RPBE gives an Os adatom on bare RuAl(110) (remark: the same calculation in r2SCAN+rVV10 missed its lab check on barriers) a lowest hopping diffusion barrier of 0.981 eV.
r²SCAN+rVV10 predicts that a single W adatom on the Cu(111) surface whose outermost layer is one-quarter Bi (remark: not checked against measurements; the adatom is metastable, as it's lower once it enters or rearranges the surface; functionals disagree on its spin; the added element's arrangement is assumed) has a lowest hopping diffusion barrier of 0.634 eV and an E<sub>a</sub> for exchange with a surface atom of 0.726 eV.